Simulation summary

(10-10) trigonal Rh3MnSc2 surface (P-3m1), 11.5 Å film | PBEsol | average nearest-neighbor distance 2.596 Å | slab thickness between the outermost nuclei 10.16 Å | shortest interatomic distance d_min 2.447 Å
In3Au4Pd2, slab cut parallel to the (001) plane, about 8 Å thick (on the ordered crystal's own axes), with Ag for the outermost In | PBEsol | average nearest-neighbor distance 2.703 Å | out-of-plane distance between the outermost atoms 6.934 Å | substituent–host NN distance in the slab 2.752 Å
(10-11) rhombohedral Mo5Ta2 surface (R-3m), 7.6 Å film | r2SCAN | average nearest-neighbor distance 2.623 Å | slab thickness between the outermost nuclei 6.583 Å | shortest interatomic distance d_min 2.530 Å
Ga4AlN2P3, (11-20) film, about 7 Å thick (on the ordered crystal's own axes), with As for the outermost P | PBEsol | average nearest-neighbor distance 2.070 Å | out-of-plane distance between the outermost atoms 6.672 Å | substituent–host NN distance in the slab 2.376 Å
(110) tetragonal ScRbO2 surface (I-42d), 10.5 Å film | HSE06 | average nearest-neighbor distance 2.152 Å | slab thickness between the outermost nuclei 9.020 Å | shortest interatomic distance d_min 1.831 Å
rhombohedral Te2As2Se (R-3m), free-standing 2D crystal, 2 layers | HSE06+D3 | average nearest-neighbor distance 2.780 Å | out-of-plane distance between the outermost atoms 16.34 Å | average spacing between neighboring layers 9.811 Å
tolovkite (IrSbS) (P2_13), (001) slab, 6.0 Å film | HSE06 | average nearest-neighbor distance 2.371 Å | slab thickness between the outermost nuclei 4.556 Å | shortest interatomic distance d_min 2.277 Å
(11-20) hexagonal PtMnGe surface (P-6m2), 6.4 Å film | PBEsol | average nearest-neighbor distance 2.527 Å | slab thickness between the outermost nuclei 4.748 Å | shortest interatomic distance d_min 2.433 Å